DFT results

## tantalum phosphide [I41md, tetragonal], Ta-site vanadium, substituted fraction x = 1/18
DFT-PBEsol results
substitution energy: 0.45 eV

## hexagonal close-packed osmium, substitutional Co, substituted fraction x = 1/36
DFT-PBE results
substitution energy: 0.37 eV

## CaIn2Si2 [P2, monoclinic], Si-site Sb (5-fold site), substituted fraction x = 1/12
DFT-PBE results
remark: doubtful: it includes the strain energy of another functional's geometry
substitution energy: -0.60 eV

## magnesium oxide [Fm-3m, cubic], O-site P, substituted fraction x = 1/16
r2SCAN+D4 results
substitution energy: 10.29 eV

## PZT 50/50 [I4mm, tetragonal], O-site Br (site 2 of 3), substituted fraction x = 1/18
SevenNet-0 (machine-learned potential) results
substitution energy: 2.76 eV

## NaAlSi [P4/nmm], Ga substituting for Al, under +0.75% of biaxial strain in the (001) plane, 1 in 8
BLYP results
remark: doubtful: it includes the strain energy of another functional's geometry
substitution energy: 0.56 eV

## Ga4Te3Se [P-3m1, trigonal], Te-site Bi (site 3 of 3), substituted fraction x = 1/18
PBE+D3 results
remark: doubtful: it includes the strain energy of another functional's geometry
substitution energy: 1.23 eV

## InGaSb2 [P3m1, trigonal], In-site Cd, substituted fraction x = 1/9
DFT (LDA) results
substitution energy: 0.43 eV

## Ge2SiN4 [I-42d], C substituting for N, 1 in 16
MACE-MPA-0 (machine-learned potential) results
substitution energy: 2.23 eV

## Ag5Zn8 [I-43m, cubic], Zn-site Cd (12-fold site), substituted fraction x = 1/16
PET-MAD-S 1.6 (machine-learned potential) results
substitution energy: 0.15 eV

## GeSi3O8 [P2/m, monoclinic], Si-site Ga (site 2 of 2), substituted fraction x = 1/12
PET-OMat-S (machine-learned potential) results
substitution energy: 3.85 eV

## GeSi5N8 [I-4, tetragonal], Si-site Al (site 2 of 2), substituted fraction x = 1/20
MACE-MPA-0 (machine-learned potential) results
substitution energy: 0.19 eV